Computed values

formula	symmetry	case	theory	remark	result
Ga$_3$CoHf$_4$	Pmm2, #25	-	r²SCAN	metallic, and in good metals electrons carry most of the heat	ratio of bulk to shear moduli (K/G) 2.06; speed of longitudinal sound waves 4.38 km/s; shear wave velocity 2.38 km/s; Debye velocity 2.65 km/s; θ$_D$ 302 K; theoretical minimum κ$_L$ 0.74 W/(m K)
Ir$_{15}$Fe$_4$V	P4/mmm, #123	Ir-193 Mossbauer data	r²SCAN	-	mean isomer shift δ with respect to metallic iridium 0.46 mm/s